SnSi7 in R3, neutral Sn vacancy, 32-atom cell; DFT (r2SCAN) (remark: doubtful: the moment doesn't fit the electron count, so bands are partly filled on this k-mesh); total magnetic moment per cell: 0.667 Bohr magnetons; maximum site-projected spin moment: 0.052 Bohr magnetons
Na3Sc3Ag6As4P2 in P321, neutral As-site vacancy (V_As) (next to 6 Ag and 3 Na), 36-atom supercell; DFT (LDA) (remark: doubtful); total magnetic moment per cell: 0.972 Bohr magnetons; maximum site-projected spin moment: 0.082 Bohr magnetons